Simulation summary

DFT (r2SCAN) gives CaAuSb in P63mc (+1.6% biaxial strain in the (10-10) plane) (remark: doubtful: the k-mesh, or the interpolation on it, may be too coarse) an electronic DOS in a window of about ±0.2 eV centered on the Fermi energy of 0.056 states/eV per atom.
hybrid DFT (HSE06) gives silver zinc niobium oxide (AgZnNbO<sub>4</sub>) in I-4 (-1.5% equibiaxial strain in (001)) a calculated direct gap E<sub>g</sub>,dir of 4.354 eV, an energy difference ΔE with respect to the unstrained lattice of 1.075 meV/atom and an average in-plane normal stress (+ tensile, − compressive) of -0.550 GPa.